Simulation summary

Calculations on a Ga atom (neighbours O at 1.87, 1.87 and 1.88 Å; H at 1.57 Å; nearest metal Zn at 2.94 Å; 1.57 Å from the defect) at an O vacancy holding one H (charge -1; as H on metal; the missing O was bonded to 2 In and 1 Ga; nearest metals In at 1.9 Å, Ga at 1.9 Å, In at 2.1 Å, Zn at 3.9 Å and Zn at 3.9 Å) in reduced-density amorphous InGaZnO₄ (ρ = 5.53 g cm⁻³) with r2SCAN (remark: such values missed their lab check; a learned potential made the glass; metals trap two of the electrons, and in HSE06 such forms are almost never as stable as charge +1; the sign means little, as η is near 1) yield a C_Q (e²qQ/h) of ⁷¹Ga of -18.0 MHz and a quadrupole asymmetry parameter η of 0.95.